compound	symmetry	system	theory	remark	result
vitreous CaMgSi$_2$O$_6$	-	reaction Mg-O + HF → Mg-F + H-O of one molecule with one Mg-O bond, one 1.9 Å bond chosen for a low-energy saddle point, first coordination shell 4 O around the attacked Mg and 1 Si + 1 Mg around the leaving O, whose bond angle is 141°	PBE0-D3(BJ) on r2SCAN+rVV10 geometries	the same calculation in r2SCAN+rVV10 missed its lab check on reaction energies; a learned potential made the glass; other bonds change too; the search is unsure in glasses with a metal; the molecule falls apart with no barrier; the attacked bond doesn't fully break	reaction energy relative to the gas-phase molecule and the pristine glass (negative = exothermic) -1.00 eV
first intermediate in the aqueous cleavage of the Si-C bond of Si(OH)2F-CH2SiH3 (a cluster model of SiC or SiCO) by two HF	-	3 further explicit waters, etchant at 1 mol/L, its parts already together, associative path; at this point: adduct	ωB97M-V/SMD//B3LYP-D4	-	WBI of the Si–C bond to the leaving group 0.75; central Si atomic charge (IAO) 1.87 e; IAO charge on the leaving C -1.12 e
H interstitial in 3:1:2 (In:Hf:Zn) amorphous In-Hf-Zn oxide	-	E$_F$ at the CBM, referenced to ½H$_2$	HSE06 (relaxed in HSE06)	a learned potential made the glass; not checked against measurements	standard deviation among samples of the formation energy at the energetically most favorable site, charge +1 0.20 eV; standard deviation σ over samples of the formation energy E$_f$(q = -1) at each sample's most stable site, with q = -1 limited to hydride geometries 0.19 eV
Si–Ge oxidation by HO$_2$⁻(aq) in SiGe modeled as the Si(GeH$_3$)(OH)$_2$-GeH$_3$ cluster	-	with 2 extra water molecules treated explicitly, 1 mol L⁻¹ etchant, oxidation via a multistep mechanism	ωB97M-V/C-PCM//B3LYP-D4	this method missed its lab check; no saddle was found, so a constrained structure stands in for it	free energy of the Si–O bond-forming transition state TS1 relative to the isolated reactants at 25 °C 25.0 kJ mol⁻¹
silicon carbodiimide nitride (Si$_2$CN$_4$)	Aea2	argon in an interstitial position (Ar$_{\mathrm{i}}$)	r2SCAN with HSE06 band edges	the carriers may be the host's own; a lower state may be missing; a charge may not be stable; an unsure finite-size correction; the host's gap may be too narrow	(-2/-4) CTL above the VBM 5.49 eV; (-2/-4) CTL below the CBM 0.28 eV
amorphous multicomponent oxide with In, Ga and Zn cations in a mole ratio of 5:1:3	-	In atom (bonded to 7 O; 3.81 Å from the defect) at an O vacancy holding one H (charge -1; as H on metal; the missing O was bonded to 4 In; nearest metals In at 1.8 Å, In at 1.9 Å, In at 2.1 Å, In at 2.8 Å and Ga at 3.7 Å)	HSE06 on r2SCAN geometries	such values missed their lab check, which had only other elements; a learned potential made the glass; it may ionize in a larger cell; metals trap two of the electrons, and in HSE06 such forms are almost never as stable as charge +1	C_Q (e²qQ/h) of ¹¹⁵In -236 MHz
ZB GaN containing 12.5% lithium and 12.5% tantalum (cation basis)	-	zero pressure, one Ga$_{36}$Li$_6$Ta$_6$N$_{48}$ SQS	r2SCAN+rVV10	-	crystal volume per cation-sublattice site 23.38 Å^3
Mo3Si	Pm-3n	Re migration by the vacancy mechanism, on Mo's site, paired with a vacancy of Mo	optB86b-vdW on r2SCAN geometries	not checked against measurements	vacancy–solute binding energy, positive for attraction 0.17 eV
sodium chloride (NaCl)	Fm$\bar{3}$m	tensile loading in the [110] direction, uniaxial stress state	r²SCAN	past the first instability in r2SCAN	minimum eigenvalue of the acoustic tensor at 22.5% tensile strain 0.5 GPa; minimum eigenvalue of the acoustic tensor at 25% tensile strain -1.7 GPa
indium gallium zinc oxide (ZnInGaO$_4$)	R3m	barium at the indium position (BaIn), ordered cell, q = -1, no phonon-electron scattering, isotropic average	PBEsol (partly with r2SCAN force constants) + T-matrix and Boltzmann transport	the same calculation in r2SCAN missed its lab check on dopants that give free carriers; the defect's scattering is probably a little low; the real, disordered material conducts heat much less well	κ$_L$ at 300 K with 1 × 10¹⁷ defects/cm³ 22.7 W/m·K; lattice thermal conductivity at 300 K for a defect concentration of 1 × 10¹⁸ cm⁻³ 22.5 W/m·K; phononic thermal conductivity at 300 K with 1 × 10¹⁹ defects per cubic centimetre 21.6 W/m·K; lattice contribution to the thermal conductivity at 300 K with 1 × 10²⁰ defects per cm³ 18.2 W/m·K; lattice thermal conductivity κ$_L$ (300 K, 1e21 defects/cm³) 10.6 W/m·K
titanium silicon carbide (Ti$_3$SiC$_2$)	P6$_3$/mmc	indium diffusion by exchange with a vacancy, occupying the Si lattice site, associated with a missing Si atom	PBEsol on r2SCAN geometries	the same calculation in r2SCAN missed its lab check; diffusion in real samples may be far faster	diffusion activation energy at the equilibrium vacancy concentration, bulk Si reference 3.42 eV
P (isolated adatom) on HfO$_2$ (monoclinic, bare ($\bar{1}$11) face)	-	-	PBEsol	the same calculation in r2SCAN+rVV10 missed its lab check on barriers	lowest hopping diffusion barrier 1.162 eV; ΔE$_{hop}$, second easiest direction 1.165 eV
ruthenium(0001) carrying a quarter monolayer of oxygen in hcp hollows, (2×2)	-	band of the Hf-N stretch of N bonded to two C, Hf and Ru (mixed with the skeletal bend at N bonded to two C, Hf and Ru; one mode per cell) at the reacting site after the step Hf(NMe2)4 → Hf(NMe2)3* + NMe2*, 1.0 nm² surface cell	r2SCAN+rVV10	not checked against measurements; the product may have lower forms	IR intensity per cell from the dynamic dipole normal to the surface 3.2 km/mol
titanium monosilicide (TiSi)	Pnma	silver at the silicon position (AgSi)	optB86b-vdW on r2SCAN geometries	not checked against measurements	heat of solution of silver (references: bulk Ag and bulk Si) 2.42 eV
reaction AlH3(N(CH3)3)* → AlH3* + N(CH3)3* on Al-terminated Al3Ti(110) precovered with 7.1 CH3 per nm²	-	supercell area of 1.4 nm²	RPBE//rev-vdW-DF2	the layer has a lower arrangement that the search missed; the search may have missed a lower arrangement of the layer; the layer is metastable; the top lies below the separated reactants or products	transition-state energy referenced to the vapour-phase reactant 0.72 eV; ΔE$_{TS}$ relative to the clean surface (gas-phase reference for both) 0.89 eV
gaseous Te(OH)(OtBu)	-	name: (tert-butoxo)(hydroxo)tellurium	PBE0-D3(BJ)//ωB97X-D3(BJ)	not checked against measurements	IE_v 7.99 eV; adiabatic IP 7.70 eV; AEA 1.11 eV; E(neutral) − E(anion) at the anion's equilibrium geometry 2.62 eV